[r2SCAN+rVV10] α-cristobalite SiO2(101) with 4.9 single silanols per nm², reaction O-Sc(C5H5)2* + H2O → O-Sc(C5H5)(OH)* + CpH (co-reactant's ligand exchange; following O-H* + ScCp3 → O-Sc(C5H5)2* + CpH; the grafted Sc is bonded to one O and one OH of the surface), 1.63 nm² cell: Sc-C distance at the transition state (a bond that the reaction breaks, longest of 5) = 2.96 Å, lower limit on νi of the TS imaginary mode = 763 cm⁻¹